Computed values

| Crystal | Symmetry | System | Theory | Remark | Result |
|---|---|---|---|---|---|
| cubic purple plague | Fm$\bar{3}$m | vacancy-assisted bismuth migration, on the Al sublattice, in a pair with one Al vacancy | r²SCAN | - | Bader charge on Bi at the saddle point 0.25 e; μ(Bi) at the transition state 0 μ_B; defect relaxation volume in the saddle-point configuration 14.5 Å3; nearest bismuth-gold distance at the transition state 2.75 Å; nearest bismuth-aluminum distance at the transition state 3.11 Å |
| amorphous In-Zn-O with In:Zn = 1:3 | - | Zn atom (neighbours O at 1.86, 1.89 and 1.94 Å; nearest metal Zn at 3.04 Å; 2.13 Å from the defect) at an O vacancy (charge +2; the missing O was bonded to 1 In and 3 Zn; nearest metals Zn at 2.1 Å, Zn at 2.1 Å, In at 2.5 Å, Zn at 2.8 Å and In at 3.3 Å) | LAK on r2SCAN geometries | such values missed their lab check; a learned potential made the glass | C_Q(⁶⁷Zn) 53.1 MHz; asymmetry η$_Q$ of the quadrupole coupling tensor 0.38 |
| amorphous In-Zn oxide (In:Zn = 1:1) | - | O atom (bonded to 3 In and 1 Zn; 3.57 Å from the defect) at an O vacancy holding one H (charge -1; as H on metal; the missing O was bonded to 1 In and 3 Zn; nearest metals Zn at 2.2 Å, Zn at 2.2 Å, Zn at 2.2 Å, In at 2.3 Å and Zn at 2.7 Å) | HSE06 on r2SCAN geometries | such values missed their lab check; a learned potential made the glass; it may ionize in a larger cell; metals trap two of the electrons, and in HSE06 such forms are almost never as stable as charge +1 | oxygen-17 quadrupolar coupling C_Q 2.30 MHz |
| amorphous In-Zn-O with In:Zn = 1:5 | - | O atom (bonded to 4 Zn; 2.73 Å from the defect) at interstitial H (charge -1; as H on metal; nearest metals Zn at 1.7 Å, Zn at 1.7 Å, Zn at 2.1 Å, Zn at 2.6 Å and In at 3.1 Å) | HSE06 on r2SCAN geometries | such values missed their lab check; a learned potential made the glass; usually not the lowest form at this charge; the sign means little, as η is near 1 | oxygen-17 quadrupolar coupling C_Q 1.05 MHz |
| wurtzite gallium nitride | P6$_3$mc | beryllium–lithium complex ($\mathrm{Be_{i}}$–$\mathrm{Li_{Ga}}$), total spin moment of 1 μB in the +1 charge state and 0 μB in the 0 charge state | HSE06 | it has rearranged away from the named sites; the same atoms are lower as another defect | (1+/0) donor level above the valence band 0.23 eV; (1+/0) donor level below the conduction band 2.99 eV |
| SiHCl$_3$ adsorption complex on clean Pt(111) | - | molecular adsorption, coverage 0.94 nm⁻² | r2SCAN+rVV10 | at best metastable, as a reacted form is lower in r2SCAN+rVV10 | nearest nonbonded approach of adsorbate Cl to surface Pt 3.11 Å; largest change in Si–Cl bond distance upon adsorption 0.004 Å; largest change in Si–H bond distance upon adsorption 0.001 Å |
| monoclinic gallium oxide | - | iridium incorporated on the gallium sublattice, charge +1, spin 1/2, on the Ga site with 6 O at a mean 2.00 Å, about Cs symmetry, nucleus: Ga with 4 O at 1.82 to 1.91 Å, 3.36 Å from the atom with the most spin | r2SCAN on HSE06 geometries | - | ⁶⁹Ga quadrupolar coupling constant C$_Q$ 21.3 MHz; Voronoi spin population of the atom 0.005 electrons |
| amorphous Ga-Zn oxide (Ga:Zn = 2:1) | - | Ga atom (bonded to 4 O; 3.33 Å from the defect) at an O vacancy holding two H (charge +2; as one H on metal and a hydroxyl; the missing O was bonded to 2 Ga and 1 Zn; nearest metals Ga at 1.8 Å, Ga at 1.9 Å, Zn at 3.2 Å, Ga at 3.4 Å and Ga at 3.5 Å) | r²SCAN | such values missed their lab check; a learned potential made the glass; the sign means little, as η is near 1 | ⁷¹Ga QCC (C_Q) 11.9 MHz; asymmetry η$_Q$ of the quadrupole coupling tensor 0.96 |
| cubic indium oxide | - | osmium incorporated on the indium sublattice, charge +2, spin 3/2, on the In site with 6 O at a mean 2.18 Å, about S6 symmetry, nucleus: In with 6 O at 2.10 to 2.33 Å, 3.37 Å from the atom with the most spin, mean of 6 alike | r2SCAN on HSE06 geometries | - | ¹¹⁵In nuclear quadrupole coupling constant 169 MHz; Voronoi spin population of the atom 0.014 electrons |
| amorphous 1:2:1 indium-gallium-zinc oxide | - | Zn atom (bonded to 4 O; 2.75 Å from the defect) at an O vacancy holding one H (charge +1; as H on metal; the missing O was bonded to 1 In and 2 Ga; nearest metals Ga at 1.8 Å, In at 2.3 Å, Zn at 2.8 Å, Zn at 2.8 Å and Zn at 3.1 Å) | r²SCAN | not checked against measurements; a learned potential made the glass; without the cell's charged background, about 0.2 eV higher per unit of positive charge; with the core hole its sign may differ | initial-state chemical shift of the Zn 1s binding energy from its mean in the defect-free film -0.38 eV; initial-state Zn 1s core-level binding energy shift relative to the same atom in the defect-free structure 0.08 eV |
| outward diffusion of F at the Mo/Si-terminated tetragonal MoSi2(110) surface | - | the most weakly bound atom of an adsorbed layer of 9.3 F atoms/nm² (5 per cell), with the others left on the surface, from its most stable site 2.15 to 4.3 Å deep to that on the surface | rev-vdW-DF2 | not checked against measurements; metastable, as a structure with a displaced host atom lies lower; a lower route may have been missed; the saddle leads to a state with another adatom moved; not the effective barrier, as the route passes a lower minimum that would trap the atom | saddle-point energy relative to the initial site, ZPE not included 0.01 eV |
| α-alumina | - | lanthanum–gallium complex ($\mathrm{La_{Al}}$–$\mathrm{Ga_{Al}}$), charge +1, spin 1/2, about C1 symmetry, nucleus: Al with 6 O at 1.85 to 1.98 Å, 1.87 Å from the atom with the most spin | r2SCAN on HSE06 geometries | - | quadrupole coupling constant C$_Q$(²⁷Al) -2.32 MHz; Voronoi spin population of the atom -0.005 electrons |
| Pt interstitial in hydrogenated amorphous silicon carbonitride (a-SiCN:H, 39 at.% H) | - | charge state +1, averaged over the lowest-energy site in each cell | r²SCAN | the glass is a bond-switching model | Bader charge on the Pt atom -0.70 e; total spin moment M$_{tot}$ 1 μ_B |
| Mo(110), with half a layer of O in threefold hollows (2×1) | - | surface Mo atom (bonded to O and 10 Mo, and to F and Cl of the adsorbate; 1.1 Å below the adsorbate-free surface's top heavy atom; one of 2 alike) beside reacted ClF3 (split into Cl (on Mo) and 3 × F (on Mo)), coverage 0.89 per nm² | r2SCAN+rVV10 | other products may be lower | d(Mo–O) 2.02 Å; shortest Mo–Mo bond 2.67 Å; longest Mo–Mo bond length 3.22 Å; surface–adsorbate Mo–F bond length 2.23 Å; surface–adsorbate Mo–Cl bond length 2.52 Å |
| zincblende gallium arsenide | - | vacancy–selenium complex ($\mathrm{V_{Ga}}$–$\mathrm{Se_{As}}$), in the q = -2 charge state | r²SCAN | such values missed their lab check; one k-point can split like atoms by about 0.3 eV | initial-state chemical shift of the As 3d binding energy with respect to the defect-free host, averaged over 3 atoms located 2.8 Å from the center of the defect -1.13 eV |
| chlorine interstitial close to the amorphous Al$_2$O$_3$/amorphous InGaZnO$_4$ interface | - | in InGaZnO$_4$ (amorphous), d = 0.9 Å from interface 1, bonded neighbours 1 Ga + 1 Zn and 1 Ga + 1 Zn in charge states +1 and -1, respectively | TASK | one site in one model; includes a wider rearrangement of the stack; involves a charge at which the stack's own anions bond to each other; the defect moves or rebonds away from this site; not converged with the cell's size; the same calculation in HSE06 missed its lab check | effective electron correlation energy, U_eff, of the defect in charge state 0 -0.75 eV |
| amorphous In-Zn-O with In:Zn = 5:1 | - | O atom (neighbours In at 2.06 Å (which has 6 O), In at 2.07 Å (5 O), In at 2.13 Å (5 O)), defect-free, melt-quenched sample 6, broadened by 1 eV, energy scale aligned to the experimental peak of ZnO | r2SCAN with a full core hole | such values missed their lab check; a learned potential made the glass | O K-edge absorption onset at a cross section of 0.25 Mb 531.36 eV; O K-edge XAS centroid (528–548 eV) 538.25 eV; energy of the 1st of 3 peaks in the oxygen K-edge X-ray absorption spectrum 533.4 eV; position of the 2nd of 3 oxygen K-edge absorption peaks 536.9 eV; O K-edge XAS peak energy E$_{peak}$ (3rd of 3) 539.4 eV |
| amorphous In-Ga-O with In:Ga = 2:1 | - | O atom (bonded to 4 In; 3.02 Å from the defect) at an O vacancy (charge 0; the missing O was bonded to 3 In and 1 Ga; nearest metals In at 2.0 Å, In at 2.1 Å, In at 2.1 Å, Ga at 2.3 Å and Ga at 4.0 Å) | LAK on r2SCAN geometries | such values missed their lab check; a learned potential made the glass; it may ionize in a larger cell | oxygen-17 quadrupolar coupling C_Q -1.39 MHz |
| germanium-I | - | fluorine–gallium complex ($\mathrm{F_{i}}$–$\mathrm{Ga_{Ge}}$), at the measured lattice, charge 0, C1 but nearly Cs symmetry, local vibrational mode: the 2nd highest of 2 | r²SCAN | - | mode frequency (harmonic) 312 1/cm; harmonic vibrational frequency (64-site supercell, single k-point) 312 1/cm |
| Si(100)-(2×1), with one Br on each dimer atom | - | recoil ejection of SiBr from the surface, kick along the outward normal to the group SiBr as a whole, which has 3 Si-Si bonds to the surface and whose Si lies 2.10 Å below the highest atom, 1.18 nm² cell at 0 K | r²SCAN | Bader's method divides the host's own bonds unreliably | q(Si) of the kicked atom (Bader partitioning, before recoil) 0.59 e; average Bader charge on the bonded Si neighbours prior to recoil 0.21 e |
| solute Co at the coherent Rh(111)/Ru(0001) heterointerface | - | solute coverage 1 atom per 0.75 nm², 1:1 coincidence cell, 0° rotation, Ru strained -0.6% and -0.6% | PBEsol | the same calculation in r2SCAN missed its lab check; an idealized interface, with no sites tried inside the Ru; the conductor would break within itself first | Rice-Wang change in work of separation per solute atom, solute on the Rh fracture surface (negative if embrittling) -0.18 eV |
| vacancy-compensated Y-doped Pca2₁ HfO$_2$, Y on 6.25% of cation sites and vacancies on 1.56% of O sites | - | ε$_{xx}$ = ε$_{yy}$ = +1% referred to the polar phase's (001) plane, this phase's own lowest-energy orientation, one SQS realization, Hf$_{30}$Y$_2$O$_{63}$ | LDA | not checked against measurements | smallest pseudocubic lattice constant 4.967 Å; middle pseudocubic lattice parameter 5.042 Å; largest of the three pseudocubic cell lengths 5.246 Å |
| vacancy-compensated Al-doped Pca2₁ HfO$_2$, Al on 12.5% of cation sites and vacancies on 3.12% of O sites | - | Hf$_{28}$Al$_4$O$_{62}$ SQS (one configuration), (111) film strained biaxially by -2%, collective polarization reversal, o-t-o path | r2SCAN+rVV10 | not checked against measurements; a more distorted form of the stress-free polar phase is lower; the path passes a structure below both polar states; the tetragonal structure is distorted | transition-state energy for polarization switching, relative to the initial polar state 15.7 meV per formula unit |
| (01$\bar{1}$2) facet of InF$_3$ | - | reaction In(NMe3)2* + 3 F* → In vacancy + InF3(NMe3)2(g) at a top In atom (originally bonded to 6 F), A = 1.17 nm² per surface cell | ωB97M-V//r2SCAN+rVV10 | not checked against measurements; a state may be metastable | energy required for desorption of the etch product 2.76 eV |